First-principles data

diffusion of subsurface C toward the Al-terminated RuAl(100) surface (1.4 C atoms/nm², from the lowest-energy site at a depth of 2.15–4.3 Å to the lowest-energy site within 2.15 Å below the surface) was studied in BEEF-vdW on rescaled rev-vdW-DF2 geometries (remark: not checked against measurements), where its overall barrier (without zero-point energy) equals 2.06 eV. The reaction Y-O-H* + Hf(NMe2)4 → Y-O-Hf(NMe2)3* + HNMe2 (next cycle's ligand exchange; following O-H* + YCp3 → O-Y(C5H5)2* + CpH and then O-Y(C5H5)2* + H2O → O-Y(C5H5)(OH)* + CpH and then O-Y(C5H5)(OH)* + H2O → O-Y(OH)2* + CpH; the grafted Y is bonded to three O and one OH of the surface) on α-cristobalite SiO2(101) with 4.9 single Si-OH groups per nm² (cell cross-section 1.63 nm² parallel to the surface) was studied in HSE06-D3(BJ)//r2SCAN+rVV10 (remark: r2SCAN+rVV10 missed its lab check on barriers; a barrierless path may exist; a lower path may exist; a surface group had already gained or lost an atom, unlike in the equation; includes a rearrangement after desorption; the reference surface relaxed to a lower form; the starting fragment isn't quite the equation's), where its overall barrier (largest rise from any state to a later one, desorption included) equals 0.25 eV. Within HSE06-D3(BJ)//r2SCAN+rVV10, the reaction Si2H6(g) + Cl* → SiH3* + SiH3Cl(g) (exchange with a surface group; the two bonds swap partners) at a surface Si atom that is rebonded to a step on Cl-passivated Si(001)-(2×1) with rebonded SB step edges (cell cross-section 4.73 nm² parallel to the surface) (remark: not checked against measurements; includes a rearrangement after desorption) is found to have an overall barrier (largest rise from any state to a later one, desorption included) of 2.25 eV. The etch step *Ir + *Br → IrBr(g) (the Ir is an adatom, and takes Br from the terrace) on Ir(111) + 1.0 Br nm⁻² (terrace) (simulation cell with a 1.02 nm² cross-section parallel to the surface) was studied in RPBE//r2SCAN+rVV10 (remark: not checked against measurements; the open-shell product is less sure), where its overall barrier (largest rise from any state to a later one, desorption included) equals 4.09 eV. The etch step *Ru + *OH + HBr(g) → *Ru-Br + H2O(g) (HBr turning OH into H2O; once the site has reacted with 1 HBr) on Ru(0001), with a quarter layer of O in hcp hollows (2×2) (simulation cell with a 1.01 nm² cross-section parallel to the surface) was studied in rev-vdW-DF2//r2SCAN+rVV10 (remark: not checked against measurements; a barrierless path may exist; a better way to the gas may need less; a higher saddle may lie on the way; a lower path may exist; other bonds change too; the reference surface relaxed to a lower form; the saddle covers only a later part of the step; the saddle may be that of another motion), where its overall barrier (largest rise from any state to a later one, desorption included) equals 0.29 eV. Within rev-vdW-DF2//r2SCAN+rVV10, the etch step *TiCl + *Cl → TiCl2(g) (the Ti is an adatom, and takes Cl from the terrace) on Ti(0001) + 3.4 Cl nm⁻² (terrace) (simulation cell with a 1.19 nm² cross-section parallel to the surface) (remark: not checked against measurements; its electronic state is in doubt; r2SCAN+rVV10's magnetism here may be an artefact; the open-shell product is less sure) is found to have an overall barrier (largest rise from any state to a later one, desorption included) of 5.01 eV. Within r2SCAN+rVV10 on rescaled rev-vdW-DF2 geometries, inward diffusion of C at the Co/Si-terminated CoSi2(110) surface (1.2 C atoms/nm², from its most stable site on the surface to that up to 2.15 Å deep) (remark: not checked against measurements; a lower route may have been missed) is found to have an overall barrier (without zero-point energy) of 0.93 eV. Within RPBE on rescaled rev-vdW-DF2 geometries, inward diffusion of N at the Rh(111) surface (1.8 N atoms/nm², from its most stable site up to 2.15 Å deep to that 2.15 to 4.3 Å deep) is found to have an overall barrier (without zero-point energy) of 2.44 eV.